## α-cristobalite SiO2(101) with 4.9 NH2 per nm², etch step (*O)2SiF2 + H2O(g) → (*O)SiF2(OH) + *OH (H2O breaking the Si-O back bond; once the site has reacted with 1 HF), 1.63 nm² cell
HSE06-D3(BJ)//r2SCAN+rVV10 with a CCSD(T) cluster correction results
remark: r2SCAN+rVV10 missed its lab check on barriers; the surface is metastable, as it has a lower form
energy barrier from the adsorbed reactants to the transition state: 1.53 eV
barrier height relative to the separated reactants: 1.10 eV
backward activation energy Ea,b: 0.94 eV